rev-vdW-DF2 gives Nb4W (I4/m, #87) (+0.75% biaxial strain parallel to (001)) a V/N of 17.5 A^3/atom.
hybrid DFT (HSE06) predicts that Zr3AuN (Pm-3m) has a calculated electronic band gap of 0.00 eV.
DFT (r2SCAN) gives CaMoAsO6 (P312, #149) a heat of formation of -2.13 eV atom⁻¹.
DFT (r2SCAN) gives NbRu3B (Pm-3m) a crystallographic density D_x of 10.19 g/cm3, an average nearest-neighbor distance of 2.192 Å, a cell parameter a of 4.048 Å and an average distance from the Nb site to its 12 nearest neighbors of 2.862 Å.